Calculated properties

Formula, Symmetry, Functional, Formation energy from the elements [eV atom⁻¹]
chalcopyrite AlAgS2, "I-42d, #122", HSE06, -0.9
La4Sb3Bi, "I4/mmm, #139", r2SCAN, -1.5
BaInAlTe4, P4/nbm, PET-MAD-S 1.6+D3(BJ) (machine-learned potential), -1.0
Ti3SiC, "Pnma, #62", PBEsol, -0.9